Simulation summary

| crystal | system | functional | remark | ΔE_ads for the molecularly adsorbed state (negative = stable) [eV] |
|---|---|---|---|---|
| pristine (100) surface of TiN | MoF6 adsorbed, 1.16 nm² supercell | RPBE//r2SCAN+rVV10 | not checked against measurements; a structure isn't fully relaxed | -2.50 |
| amorphous SiO2 with 4.1 OH per nm² | MoO2Cl2 adsorbed on a full inhibitor layer of (dimethylamino)trimethylsilane (bound by SiMe3(NMe2) + H* → SiC3H9* + C2H7N; 2.8 per nm²), less one molecule per cell,, 1.45 nm² cell | optB88-vdW//r2SCAN+rVV10 | not checked against measurements; one patch of a glass that a learned potential made; the slab has a lower form | -0.53 |
| W(110) (clean surface) | tetrakis(dimethylamido)hafnium adsorbed on a full inhibitor layer of (dimethylamino)trimethylsilane (bound by SiMe3(NMe2) → SiC5H14N* + ½ H2; 2.0 per nm²), less one molecule per cell,, 1.48 nm² supercell | r2SCAN+rVV10 | not checked against measurements | -2.35 |
| Cu(111) (clean surface) | RuO4 adsorbed on a full inhibitor layer of benzotriazole (bound by benzotriazole → C6H4N3* + ½ H2; 4.7 per nm²), 1.48 nm² supercell | optB88-vdW//r2SCAN+rVV10 | not checked against measurements; it binds more strongly between the inhibitors; the adsorbed precursor is ionized, so this holds only at about one per cell | -0.76 |
| Mo(110) (clean surface) | tetrakis(dimethylamido)hafnium adsorbed on a full inhibitor layer of acetic acid (bound by AcOH → C2H3O* + O* + ½ H2; 3.9 per nm²), less one molecule per cell,, 1.54 nm² supercell | optB88-vdW//r2SCAN+rVV10 | not checked against measurements | -1.66 |
| OH-terminated amorphous HfO2 (6.7 OH nm⁻²) | dichlorobis(cyclopentadienyl)hafnium adsorbed on a full inhibitor layer of butanethiol (bound by BuSH + OH* → C4H9S* + H2O; 3.3 per nm²), less one molecule per cell,, 1.19 nm² supercell | HSE06-D3(BJ)//r2SCAN+rVV10 | not checked against measurements; one patch of a glass that a learned potential made | -0.93 |
| OH-terminated amorphous Al2O3 (7.2 OH nm⁻²) | MoCl5 adsorbed, 1.11 nm² supercell | optB88-vdW//r2SCAN+rVV10 | not checked against measurements; includes a rearrangement of the surface; one patch of a glass that a learned potential made; the reference surface relaxed to a lower form; the slab has a lower form | -1.92 |
| a-Si3N4 with 4.3 NH2/nm² and 4.3 NH/nm² | pinacolborane adsorbed, 1.16 nm² supercell | rev-vdW-DF2//r2SCAN+rVV10 | not checked against measurements; one patch of a glass that a learned potential made; the slab has a lower form | -0.85 |
| Cu2O(100) surface bearing 5.6 bridging OH groups per nm², representing the native oxide of copper | tetrakis(tert-butoxo)hafnium adsorbed, 1.43 nm² supercell | HSE06-D3(BJ)//r2SCAN+rVV10 | not checked against measurements; crowded by its periodic images; includes a rearrangement of the surface | -1.48 |
| Ru(0001) (clean surface) | (cyclopentadienyl)tris(dimethylamido)hafnium adsorbed on a full inhibitor layer of trimethylamine (bound by NMe3 → C3H8N* + ½ H2; 3.2 per nm²), 1.57 nm² supercell | rev-vdW-DF2//r2SCAN+rVV10 | not checked against measurements | -0.71 |
| Pt(111) (clean surface) | MoO2Cl2 adsorbed on a full inhibitor layer of 3-hexyne (bound by hexyne → C6H9* + ½ H2; 3.0 per nm²), less one molecule per cell,, 1.67 nm² supercell | optB88-vdW//r2SCAN+rVV10 | not checked against measurements | -1.22 |
| Si(110), with one H on each top Si atom | SiH4 adsorbed, 1.25 nm² cell | optB88-vdW//r2SCAN+rVV10 | not checked against measurements | -0.21 |
| hydroxylated m-ZrO2(-111) with 4.5 bridging OH/nm² | tetrakis(dimethylamido)zirconium adsorbed on a full inhibitor layer of bis(dimethylamino)dimethylsilane (bound by SiMe2(NMe2)2 + H* → SiC4H12N* + C2H7N; 2.3 per nm²), 1.33 nm² supercell | rev-vdW-DF2//r2SCAN+rVV10 | not checked against measurements; the reference layer relaxed to a lower form | -0.54 |
| amorphous WO3 with 4.1 OH per nm² (a model of tungsten's native oxide) | H2O adsorbed on a full inhibitor layer of acetic acid (bound by AcOH + OH* → C2H3O2* + H2O; 3.4 per nm²), 1.46 nm² cell | optB88-vdW//r2SCAN+rVV10 | r2SCAN+rVV10 missed its lab check on layers' densities and losses; one patch of a glass that a learned potential made | -0.89 |